harmonic transition-state theory on optB88-vdW//rev-vdW-DF2 gives Ru(acac)2(CO)2(ads) → Ru(acac)2(CO)(ads) + CO(ads) on Si-precovered Ru(0001) (12.6 Si/nm²) (1.59 nm² cell, acac: acetylacetonate) (remark: the same calculation in rev-vdW-DF2 missed its lab check on clean surfaces' barriers; the layer has a lower arrangement that the search missed; the search may have missed a lower arrangement of the layer; DFT didn't follow the whole path; may be too fast, as any rise to the separated fragments isn't counted) a log10 γ at 300 °C, γ = reaction probability per gas-surface collision of -6.1.

harmonic transition-state theory on RPBE//rev-vdW-DF2 gives the reaction CH3CH(CH3)OH* → CH3C(CH3)OH* + H* on Mo(110) with 1.1 toluene per nm² preadsorbed (lateral cell area: 1.75 nm²) (remark: any barrier to entering the layer is left out; may be too fast, as any rise to the separated fragments isn't counted) a log10 of the reactive sticking probability at 300 °C, assuming no blocking by the layer of -13.1.